Calculated properties

InSc$_2$Y$_3$N$_6$ (010) surface (Cmmm, no. 65), film thickness 7.1 Å by DFT (r2SCAN) → surface energy 1.17 J/m2
RhIr$_4$ (110) surface (I4/m, no. 87), film thickness 12.8 Å by DFT (PBEsol) → surface energy 3.58 J/m2
AgPt$_3$ (11-20) surface (R-3m, no. 166), film thickness 4.1 Å by EAM (force field) → surface energy 2.25 J/m2
CrMo$_3$ (110) surface (P4/mmm, no. 123), film thickness 8.7 Å by DFT-LDA (remark: doubtful: it includes the strain energy of another functional's geometry) → surface energy 3.19 J/m2